DFT results

* PtRb2S2 (space group No. 71): WC theoretical smallest direct gap 1.788 eV